{"formula": "AlNiRuMn", "sg": "F-43m, cubic", "case": "neutral V_Ni center, 32-atom supercell", "xc": "r2SCAN meta-GGA", "density of states within about 0.4 eV of the Fermi level [states/eV per atom]": 0.585, "spin polarisation near the Fermi level [%]": 56.10, "net spin moment of the cell [μB]": 32.62, "largest spin moment on one atom [μB]": 3.608}
{"formula": "GaZnTi", "sg": "P63/mmc, hexagonal", "case": "Cd_Zn center, 8.33% Cd-doped", "xc": "r2SCAN meta-GGA", "density of states within about 0.4 eV of the Fermi level [states/eV per atom]": 0.436}
{"formula": "Ag7Al", "sg": "P-1", "case": "neutral Ag vacancy (site 3 of 4), 24-atom cell", "xc": "r²SCAN+rVV10", "density of states within about 0.4 eV of the Fermi level [states/eV per atom]": 0.270}
{"formula": "SnCr4Se8", "sg": "F-43m, cubic", "xc": "DFT (PBEsol)", "density of states within about 0.4 eV of the Fermi level [states/eV per atom]": 0.326, "spin polarisation near the Fermi level [%]": 68.72, "largest spin moment on one atom [μB]": 2.811}
{"formula": "Mn6ScGe6", "sg": "P6/mmm, hexagonal", "case": "Si_Ge center (site 3 of 3), 1 out of 18", "xc": "HSE03", "remark": "doubtful: the cells may be in different spin or electronic states, so their differences needn't come from the stated change", "density of states within about 0.4 eV of the Fermi level [states/eV per atom]": 0.448, "spin polarisation near the Fermi level [%]": -35.27, "net spin moment of the cell [μB]": 54.47, "largest spin moment on one atom [μB]": 3.531}
{"formula": "BiTi2Hf2Sb", "sg": "I4mm, tetragonal", "case": "Cd_Sb center, 1 out of 5", "xc": "r2SCAN meta-GGA", "density of states within about 0.4 eV of the Fermi level [states/eV per atom]": 0.673}
{"formula": "V3Ti4C3N4", "sg": "R3m, rhombohedral", "xc": "DFT (PBEsol)", "density of states within about 0.4 eV of the Fermi level [states/eV per atom]": 0.482}
{"formula": "AgCsF3", "sg": "C2/m, monoclinic", "xc": "DFT (PBEsol)", "density of states within about 0.4 eV of the Fermi level [states/eV per atom]": 0.259}
{"formula": "Ru2Ca2O7", "sg": "I41/amd, tetragonal", "case": "Pb_Ru center, 1 out of 8", "xc": "OFR2", "density of states within about 0.4 eV of the Fermi level [states/eV per atom]": 0.680}
{"formula": "Mg3Sr4", "sg": "Cmmm, orthorhombic", "case": "Cu_Mg center, 1 out of 12", "xc": "DFT (PBEsol)", "density of states within about 0.4 eV of the Fermi level [states/eV per atom]": 1.045}
{"formula": "HfTa4Nb2C7", "sg": "C2/m", "xc": "HSE12s", "density of states within about 0.4 eV of the Fermi level [states/eV per atom]": 0.256}
{"formula": "NpNi2Si2", "sg": "I4/mmm", "xc": "DFT-LDA", "density of states within about 0.4 eV of the Fermi level [states/eV per atom]": 1.744, "largest spin moment on one atom [μB]": 3.173}